DFT results

At the MS1 level, a two-dimensional (2D) nanosheet of HfZrS<sub>2</sub>Se<sub>2</sub> (#11) (1L nanosheet) shows an ionization potential of 6.11 eV.